First-principles data

Formula & Symmetry & Case & Method & Energy relative to the unstrained cell [meV/atom] & Uniaxial stress, positive in tension [GPa] \\
\hline
tetragonal Ru-Co-Pt-Al compound Ru$_{2}$Co$_{2}$PtAl$_{5}$ & P4mm, No. 99 & uniaxially strained by +2.4% along [001] & MACE-MPA-0 (machine-learned potential) & 4.826 & 4.696 \\